| Compound | Case | Theory | Remark | Result |
|---|---|---|---|---|
| the third transition state in the aqueous cleavage of the Ge-Si bond of Ge(SiH3)(OH)2-SiH3 (a cluster model of SiGe) by HF with H3O⁺ | 3 further explicit waters, etchant at 1 mol/L, its parts already together, associative path; at this point: 2 H transfers | B3LYP-D4/C-PCM | - | r(Ge–Si_leaving) 4.066 Å; imaginary-mode frequency ν$_{i}$ (magnitude) 714 cm^-1 |
| dissociation of adsorbed SiBr$_{2}$I$_{2}$ into SiBrI$_{2}$* and Br* on Si-terminated C54 TiSi$_{2}$(111) | - | rev-vdW-DF2 | not checked against measurements | reaction energy with each species adsorbed separately -1.11 eV |
| amorphous SiO$_{2}$ surface with an OH density of 4.1 nm⁻² | reaction O-H* + MoO2Cl2 → O-MoO2Cl* + HCl at a full inhibitor layer of 1,3-diisopropylimidazol-2-ylidene (bound by IiPr + H* → C9H17N2*; 0.7 per nm²), lateral cell area 1.45 nm², under 10 Pa of gas | transition-state theory on ωB97M-V//r2SCAN+rVV10 | not checked against measurements; from a constrained structure, not a true saddle; one patch of a glass that a learned potential made; the slab has a lower form; with estimated vibrations | Arrhenius activation energy of the reaction from the adsorbed state at 400 °C 1.07 eV; log10 of the rate constant from the adsorbed state in s⁻¹ at 400 °C 5.2; log10 of the reactive sticking probability at 400 °C -0.4 |
| β-Si$_{3}$N$_{4}$ | silicon-vacancy pair (Si$_{\mathrm{N}}$–v$_{\mathrm{N}}$), on N bonded to 3 Si at 1.73 Å on average and N bonded to 3 Si at 1.74 Å on average, magnetization 0 μB per cell at charge +2 and 1 μB per cell at charge +1, not the lowest-energy form at charge +2 | HISS | - | ΔQ in the one-dimensional configuration coordinate diagram (+2/+1) 2.16 amu^½ Å; max. atomic displacement, +2/+1 0.27 Å |
| amorphous 1:1:2 indium-gallium-zinc oxide | In atom (neighbours O at 2.06, 2.14, 2.16, 2.21 and 2.26 Å; nearest metal Zn at 3.03 Å; 2.11 Å from the defect) at an O vacancy (charge +1; the missing O was bonded to 1 In, 1 Ga and 2 Zn; nearest metals Zn at 1.8 Å, Zn at 2.1 Å, In at 2.1 Å, Ga at 2.4 Å and Zn at 3.5 Å) | r2SCAN | a learned potential made the glass; it may ionize in a larger cell; this form is never the stable one in HSE06 | atomic s spin population ρ$_{s}$ in the PAW sphere 0.008 electrons; spin-up minus spin-down p occupancy of the atom's PAW sphere 0.005 electrons; d component of the site-projected spin magnetisation (PAW sphere) 0.001 electrons |
| gas-phase dissociation Zr(NHMe)(OMe)3⁻ → Zr(OMe)3⁻ + NHMe | - | ωB97M-V//ωB97X-D3(BJ) | not checked against measurements; the ion is at best metastable | energy change on dissociation at 0 K 3.13 eV |
| interfacial Si dangling bond with two Si and one Ge neighbours at HfO$_{2}$/SiO$_{2}$ on Si$_{0.5}$Ge$_{0.5}$(001) coherently strained to Si | 0.6 Å into the Si0.5Ge0.5 from interface 4, the lower (001) face of Si0.5Ge0.5 against SiO2, total charge 0, reaction: Si• + H2 → Si-H + H | RPBE | one path at one site in one model; the released atom ends up bonded, not free; the products have a lower arrangement; the same calculation in HSE06 missed its lab check | reverse reaction barrier 0.89 eV; reaction energy (negative = exothermic) 0.18 eV |
| TaI$_{5}$ + SiH$_{3}$N(CH$_{3}$)$_{2}$ → Ta(N(CH$_{3}$)$_{2}$)I4 + SiH$_{3}$I (ligand exchange, gas phase) | - | PW6B95-D3(BJ)//ωB97X-D3(BJ) | not checked against measurements | ΔH‡(298 K) relative to separated reactants on the singlet surface 20.8 kJ/mol |
| Sr-doped tetragonal (P42/nmc) Hf$_{0.25}$Zr$_{0.75}$O$_{2}$ with Sr on 3.12% of cation sites and compensating vacancies on 1.56% of O sites | no applied stress, one SQS realization with cell contents Zr$_{24}$Hf$_{7}$SrO$_{63}$ | PBEsol | the same calculation in r2SCAN+rVV10 missed its lab check; the tetragonal cell is distorted, and is tetragonal only on average | one third of the trace of the static dielectric tensor at fixed strain 37.1; lowest principal low-frequency permittivity at constant strain, electronic plus ionic 27.0; intermediate principal static dielectric constant (strain-clamped) 41.0; ε$_{max}$^S (static, largest principal value) 43.4 |
| indium gallium oxide (amorphous, 3 In per 1 Ga) | O atom (bonded to 4 In; 3.84 Å from the defect) at interstitial H (charge -1; as a hydroxyl; nearest metals In at 2.4 Å, In at 2.5 Å, In at 2.6 Å, Ga at 2.9 Å and In at 2.9 Å) | r2SCAN | such values missed their lab check; a learned potential made the glass; it may ionize in a larger cell; metals trap two of the electrons, and in HSE06 such forms are almost never as stable as charge +1 | oxygen-17 quadrupolar coupling C_Q 1.80 MHz; electric field gradient asymmetry parameter 0.59 |
| rupture of the silicon–carbon bond of the low-k organosilicate model compound Si(OH)$_{3}$-CH$_{3}$ by H$_{3}$PO$_{4}$ in an aqueous medium | explicit solvation by 3 further H2O, 1 mol dm⁻³ etchant, direct mechanism involving no adduct, as an alternative to the lowest route found | ωB97M-V/SMD//B3LYP-D4 | this method missed its lab check | maximum Gibbs energy rise from the reactants or any minimum to a later transition state at 25 °C 188.4 kJ/mol |
| uncovered (110) face of molybdenum | C atom (in CO; bonded to O, and to 3 Mo of the surface) of reacted tricarbonyl(2,3-dimethylbutadiene)ruthenium (split into C8H10O2Ru (on Mo) and CO (on Mo)), θ = 0.89 nm⁻² | r2SCAN on r2SCAN+rVV10 geometries | other products may be lower | Bader atomic charge q(C) in the electronic ground state 0.23 e; net Bader charge of the core-ionized carbon atom, core-hole charge included -0.39 e; extra electrons in the adsorbate's Bader volumes with the core hole relative to the ground state (overestimate of charge transfer) 1.11 |
| Si–C bond cleavage in the SiC or SiCO cluster model Si(OH)$_{3}$-CH$_{2}$SiH$_{3}$ by HF$_{2}$⁻ in aqueous solution | explicit solvation by 2 further H2O, 1 mol dm⁻³ etchant, by an associative mechanism | B3LYP-D4/C-PCM | this method missed its lab check | ΔG at 25 °C from the lower to the upper of the two points defining the ωB97M-V barrier 165.4 kJ/mol |
| the gas-phase reaction Ga(NEt2)3 + H2S → Ga(NEt2)2(SH) + HNEt2 | - | PBE0-D3(BJ) | not checked against measurements | reaction enthalpy change, ΔH$_{rxn}$ (298 K) -67.2 kJ/mol; entropy of reaction at 298 K and 1 bar 38 J/(mol K) |
| isolated neutral Fe–Fe atom pair | most stable electronic state found within the spin-unrestricted approach | scalar-relativistic CCSD(T) | less sure, as one determinant describes the pair poorly; unlike r2SCAN's | N↑ − N↓ at 1.8 Å separation 8 |
| CHCHCHCC(a) → CHCHCH(a) + C2(a), θ-CuAl$_{2}$(001), Al termination | - | optB88-vdW//rev-vdW-DF2 | not checked against measurements | reaction energy with each species adsorbed separately 0.16 eV |
| supported Sb_3 cluster on bare m-HfO$_{2}$($\bar{1}$11) | lowest-lying isomer found, unreacted with the support | PBEsol | the same calculation in r2SCAN+rVV10 missed its lab check | binding energy per atom relative to isolated adatoms (positive = bound) 1.33 eV; E_(N−1) + E$_{1}$ − E$_{N}$ (adsorbed clusters and isolated adatom) 1.90 eV; binding energy per atom relative to free atoms (positive = bound) 2.60 eV |
| the reaction acac* + N2H4* → Hacac* + NH2NH* on Ru(0001) | Hacac: acetylacetone (enol), acac: acetylacetonate | rev-vdW-DF2 | not checked against measurements | reaction energy with each species adsorbed separately -0.15 eV |
| the reaction SiCl2N(C(CH3)(NCH(CH3)2))(CH(CH3)2)* → iPr-amd* + SiCl2* on Si-terminated CoSi2(111) | iPr-amd: N,N'-diisopropylacetamidinate | optB88-vdW//rev-vdW-DF2 | not checked against measurements | reaction energy with each species adsorbed separately 0.19 eV |
| a-Si$_{2}$N$_{2}$O (NH$_{2}$: 1.7 nm⁻², OH: 3.4 nm⁻², NH: 3.4 nm⁻²) | tricarbonyl(trimethylenemethane)ruthenium adsorbed on a full inhibitor layer of (dimethylamino)trimethylsilane (bound by SiMe3(NMe2) + H* → SiC3H9* + C2H7N; 2.5 per nm²), lateral cell area 1.18 nm², under 10 Pa of gas | transition-state theory on ωB97M-V//r2SCAN+rVV10 | not checked against measurements; one patch of a glass that a learned potential made; the slab has a lower form; with estimated vibrations | log10 θ$_{mol}$,eq (fractional, non-reactive) at 250 °C -9.1 |
| elementary step CHOH* → COH* + H* on the RhAl(110) surface | - | non-spin-polarized r2SCAN+rVV10//rev-vdW-DF2 | the same calculation in rev-vdW-DF2 missed its lab check; these minima needn't be the lowest | forward E$_{b}$ with the local minimum just ahead of the TS on the path as initial state 0.492 eV; transition-state energy relative to the local minimum just after it on the reaction path 0.884 eV |
| C adatom defect in free-standing monolayer WSe$_{2}$ (2H phase) | - | r2SCAN+rVV10 + SOC | the same atoms are lower as another defect; such values missed their lab check | double donor level (2+/+) above E$_{v}$ -0.46 eV; double donor level (2+/+) below E$_{c}$ 1.88 eV; CTL (+2/+1) w.r.t. vacuum -5.55 eV; donor level (+/0) above E$_{v}$ 0.39 eV; donor level (+/0) below E$_{c}$ 1.02 eV; CTL (+1/0) w.r.t. vacuum -4.70 eV |
| isolated slab with 8 metal-atom layers built from bulk P42/nmc Hf$_{0.5}$Zr$_{0.5}$O$_{2}$ in the (112) orientation | indexed using lattice parameters 3.6, 3.6 and 5.2 Å, alternating planes of hafnium and zirconium, uptake of 1 HF per 37 Å² cell on each face | r2SCAN+rVV10 | not checked against measurements; it may have no barrier to the lower form; sensitive to the arrangement of H; only metastable | mean bond length of F bound to 1 cation (at the face with the lower vacuum level) 1.93 Å; mean Bader charge of F bound to 1 cation (at the face with the lower vacuum level) -0.71 e; avg. O bond length (O CN = 3, lower-E$_{vac}$ side) 2.10 Å; average Bader charge of 3-fold cation-coordinated oxygen at the lower-vacuum-level surface -1.30 e; average bond length of OH bonded to 1 cation on the surface with the lower vacuum level 1.93 Å; avg. Bader charge of 1-fold cation-coordinated OH on the slab face with lower E$_{vac}$ -0.60 e |
| amorphous Ga-Zn oxide (Ga:Zn = 1:2) | Zn atom (with a share of the trapped electrons; neighbours O at 1.94, 2.03 and 2.07 Å; nearest metal Zn at 2.59 Å; 4.35 Å from the defect) at interstitial H (charge -1; as a hydroxyl; nearest metals Zn at 2.3 Å, Zn at 2.4 Å, Ga at 2.6 Å, Ga at 2.6 Å and Ga at 2.9 Å) | HSE06 on r2SCAN geometries | such values missed their lab check; a learned potential made the glass; metals trap two of the electrons, and in HSE06 such forms are almost never as stable as charge +1 | ⁶⁷Zn quadrupole coupling C_Q (eQV_zz/h) 22.7 MHz; electric field gradient asymmetry parameter 0.45 |